1. Cs2TeOF4 [Cmcm]: r2SCAN magnetization M 0.00 Bohr magnetons per atom
2. CaMn2Bi2 [P21/m]: r2SCAN V/N 26.5 Å^3/atom
3. TlAg6Te3 [P63]: PBE calculated energy gap 0.00 eV
4. LiCdBO3 [P-1]: r2SCAN D_calc 4.50 g/cm³, energy relative to competing phases -18 meV atom⁻¹, atomisation energy per atom 5.04 eV per atom [expt.: density = 4.5 g/cm³ (α, triclinic)]